Simulation summary

Compound  Functional  Remark  Activation barrier with respect to the separately adsorbed reactants [eV]
N<sub>2</sub>H<sub>4</sub>* + F* → NH<sub>2</sub>NH* + HF* on the N-terminated ε-TaN(10-11) surface  rev-vdW-DF2  this method missed its lab check; a reactant or product has no intact minimum  1.83
surface step CH<sub>3</sub>C(CH)CC(CH)CH<sub>3</sub>* + O* → CH<sub>3</sub>C(C)CC(CH)CH<sub>3</sub>* + OH* on the (10-11) face of ruthenium  rev-vdW-DF2  this method missed its lab check; close to its periodic image, so may depend on the cell's size  1.32